## HfO2(-111) (monoclinic, fluorinated, F coverage 18.3 nm⁻²), surface Hf atom (bonded to 5 F and O, and to O of the adsorbate; 0.8 Å below the adsorbate-free surface's top heavy atom) beside intact adsorbed acetylacetone (enol), surface coverage 0.76 nm⁻²
r2SCAN+rVV10 results
remark: the surface is metastable, as it has a lower form; a bond of the surface opens
smallest bonded Hf–F distance: 1.96 Å
d_max(Hf–F): 2.21 Å
length of the Hf–O bond: 2.23 Å
Hf(surface)-O(adsorbate) bond distance: 1.98 Å